First-principles data

- ZnK₂O₂ [Ibam, no. 72]: MN12-SX calculated maximum gap around the Fermi energy 3.395 eV, calculated gap between the highest occupied and lowest unoccupied levels 3.395 eV